Calculated properties

Compound  Method  Remark  Energy change on adsorbing an isolated atom on the surface (negative if bound) [eV]
single N adatom on the Ag(100) surface  RPBE  not checked against measurements  -2.303
single germanium adatom on a bare ZrN(100) surface  rev-vdW-DF2  not checked against measurements; the program warned about an electronic state  -4.129
single adsorbed tantalum atom on (111)-oriented platinum strained 3% in biaxial tension  r²SCAN+rVV10  this method missed its lab check on metal adatoms; the slab's magnetism may be an artefact  -8.766
a single In adatom on monolayer 1T-SnS2  HSE06+D3(BJ)//r²SCAN+rVV10  the same calculation in r2SCAN+rVV10 missed its lab check on metal adatoms; D3's coefficients switch near this geometry; the program warned about an electronic state; may depend on the cell and k-mesh  -2.340
lone W adatom on the Ir-alloyed Cu(111) surface, with Ir in 25% of top-layer sites  RPBE  the same calculation in r2SCAN+rVV10 missed its lab check on metal adatoms; the adatom is metastable, as it's lower once it enters or rearranges the surface; the added element's arrangement is assumed  -4.200
lone W adatom on the Ga-alloyed Ta(110) surface, with Ga in 25% of top-layer sites  r²SCAN+rVV10  this method missed its lab check on metal adatoms; the added element's arrangement is assumed  -6.499
single Cu adatom on the Os(0001) surface  r²SCAN+rVV10  this method missed its lab check on metal adatoms  -3.859
single F adatom on the Zr(0001) surface  r²SCAN+rVV10  not checked against measurements; the slab's magnetism may be an artefact  -6.680
a single Cr adatom on Ru(0001)  RPBE  the same calculation in r2SCAN+rVV10 missed its lab check on metal adatoms; functionals disagree on its spin  -2.795
single chlorine adatom on a bare RuO₂(110) surface  rev-vdW-DF2  not checked against measurements  -3.013
single adatom of Ni on a one-layer-thick WS₂ sheet  HSE06+D3(BJ)//r²SCAN+rVV10  the same calculation in r2SCAN+rVV10 missed its lab check on metal adatoms; D3's coefficients switch near this geometry  -2.205
single C adatom on the Rh(111) surface  r²SCAN+rVV10  not checked against measurements; the slab's magnetism may be an artefact  -7.357
single Sb adatom on the Pd(111) surface  RPBE  not checked against measurements; the slab's magnetism may be an artefact  -3.922
single F adatom on the Al(100) surface  DFT-PBEsol  not checked against measurements  -5.529
a single Ta adatom on W(100)  r²SCAN+rVV10  this method missed its lab check on metal adatoms; the program warned about an electronic state; the slab's magnetism may be an artefact  -8.282
a single Rh adatom on bare monoclinic HfO2(-111)  rev-vdW-DF2  the same calculation in r2SCAN+rVV10 missed its lab check on metal adatoms; the adatom is only metastable, as it can enter the surface; the adatom is metastable, as it's lower once it enters or rearranges the surface  -3.003
single W atom adsorbed on monolayer 1T-PtS₂  DFT-PBEsol  the same calculation in r2SCAN+rVV10 missed its lab check on metal adatoms; the adatom is metastable, as it's lower once it enters or rearranges the surface  -4.760
single lead adatom on a bare TiN(100) surface  RPBE  the same calculation in r2SCAN+rVV10 missed its lab check on metal adatoms; the program warned about an electronic state  -1.729
isolated Bi adatom on clean, distorted cubic TaN(100)  RPBE  the same calculation in r2SCAN+rVV10 missed its lab check on metal adatoms; a soft, vacancy-free slab, unlike the real crystal  -2.110
a single Nb adatom on Re(0001)  DFT-PBEsol  the same calculation in r2SCAN+rVV10 missed its lab check on metal adatoms  -6.931
a single Al adatom on monolayer 1T-HfSe2  rev-vdW-DF2  the same calculation in r2SCAN+rVV10 missed its lab check on metal adatoms  -2.431
a single Ni adatom on bare β-Mo2N(001)  r²SCAN+rVV10  this method missed its lab check on metal adatoms; the slab's magnetism may be an artefact  -4.049
a single Fe adatom on Si(100)-(2×1), with one H on each dimer atom  HSE06+D3(BJ)//r²SCAN+rVV10  the same calculation in r2SCAN+rVV10 missed its lab check on metal adatoms; the adatom is metastable, as it's lower once it enters or rearranges the surface; it lies within the top layers, so is no ordinary adatom  -1.476